Within r2SCAN+rVV10, copper strontium tin selenide [I222] is found to have a ΔE_f of -0.78 eV per atom.
Within r2SCAN meta-GGA, Sc3Mg2Pd2 [C2/m] is found to have a mean Sc Bader volume of 15.3 Å³, a mean Mg Bader volume of 12.5 Å³ and a mean Pd Bader volume of 37.1 Å³.
Within r2SCAN + spin-orbit coupling, Cs2LiY(BH4)6 [Fm-3] is found to have a valence-band spin splitting of 0.00 meV, a coefficient α of the SOC-induced valence-band spin splitting of 0.00 eV Å, a conduction-band split-off energy of 0.035 eV, a SOC-induced conduction-band spin splitting of 0.00 meV and a spin-splitting parameter α of the conduction band of 0.00 eV Å.
Within r2SCAN+U+rVV10, CsBiMnCl6 [P312] is found to have a volume magnetization μ_0M of 0.19 T.
orthorhombic perovskite SrOsO3 was studied in HSE06 hybrid DFT, where its calculated band-gap energy equals 0.00 eV.
119Sn Mössbauer spectroscopy of Ca3Fe5Sn3O16 [Pm] was studied in r2SCAN meta-GGA, where its site-averaged isomer shift δ_IS (CaSnO3 or SnO2 reference) equals 0.26 mm/s.
Within r2SCAN meta-GGA, Y5Ge3O [P6_3/mcm] is found to have an interband part of Im ε(ω) at a photon energy of 3 eV of 13 and an interband part of Im ε(ω) at a photon energy of 5 eV of 9.2.
Within r2SCAN meta-GGA, AcRuOsSi2 [I-4m2] is found to have a volume of 19.0 Å³/atom.
Within r2SCAN meta-GGA, Li7SbO6 [R3] is found to have a single-crystal elastic constant C11 of 169 GPa, a single-crystal elastic constant C12 of 60.2 GPa, a single-crystal elastic constant C13 of 61.9 GPa, a single-crystal elastic constant C33 of 181 GPa, a single-crystal elastic constant C44 of 77.0 GPa and a single-crystal elastic constant C14 of 8.8 GPa.
Within r2SCAN meta-GGA, Ti4CuAuN2 [P-6m2] is found to have an average net Bader charge per Ti atom of 1.51 e, an average net Bader charge per Cu atom of -1.07 e, an average net Bader charge per Au atom of -1.18 e and an average net Bader charge per N atom of -1.90 e.
Within r2SCAN meta-GGA, AgAsOF4 [P2_1/c] is found to have an electron band mass of 0.51 m₀.
Within r2SCAN+U, CaFeO2Br [C2/m] is found to have a m*_h,b of 17 m₀.
Within r2SCAN+U shifted to the HSE06 gap, Cs2MnF4 [I4/mmm] is found to have a refractive index in the long-wavelength limit of 1.55, an optical dielectric constant of 2.40, a refractive index at a wavelength of 589 nm of 1.56, a long-wavelength refractive-index anisotropy of 0.000, a birefringence at 589 nm of 0.001 and an Abbe value of 72.
beta-Y2NCl3 was studied in r2SCAN meta-GGA, where its single-crystal elastic constant C44 equals 14.7 GPa, its single-crystal elastic constant C55 equals 16.0 GPa, its single-crystal elastic constant C66 equals 22.9 GPa, its single-crystal elastic constant C15 equals 6.4 GPa, its single-crystal elastic constant C25 equals 5.1 GPa and its single-crystal elastic constant C35 equals 20.0 GPa.
Al2Se2S [Imm2] was studied in r2SCAN+rVV10 shifted to the HSE06 gap, where its photon energy at which the direct absorption coefficient reaches 1 μm⁻¹ equals 3.78 eV, its calculated offset of the absorption onset above the band gap equals 0.61 eV, its photon energy at which the direct absorption coefficient reaches 10 μm⁻¹ equals 4.79 eV, its direct contribution to the absorption coefficient at 589 nm equals 0.00 per μm and its ideal PCE at 0.5 μm absorber thickness (direct transitions only) equals 0.4 %.
Within r2SCAN meta-GGA, LaRhAuSn2 [P4/nmm] is found to have a mean La Bader volume of 23.4 Å³, a mean Rh Bader volume of 23.2 Å³, a mean Au Bader volume of 25.0 Å³ and a mean Sn Bader volume of 21.8 Å³.